Simulation summary

crystal, case, method, remark, initial-state O 1s binding-energy shift from the perfect crystal (one atom 2.0 Å from the defect's centre) [eV], "initial-state O 1s binding-energy shift from the perfect crystal (one atom 2.1 Å from the defect's centre, the lower in value of 2 sorts there) [eV]", "initial-state O 1s binding-energy shift from the perfect crystal (one atom 2.1 Å from the defect's centre, the higher in value of 2 sorts there) [eV]", "initial-state O 1s binding-energy shift from the perfect crystal (one atom 2.5 Å from the defect's centre, the 3rd highest in value of 3 sorts there) [eV]", "initial-state O 1s binding-energy shift from the perfect crystal (one atom 2.5 Å from the defect's centre, the 2nd highest in value of 3 sorts there) [eV]", "initial-state O 1s binding-energy shift from the perfect crystal (one atom 2.5 Å from the defect's centre, the highest in value of 3 sorts there) [eV]"
m-ZrO2, "Sb substituting for Zr, charge state -1", r²SCAN, such values missed their lab check, 0.10, -0.02, 0.10, -0.49, -0.40, -0.29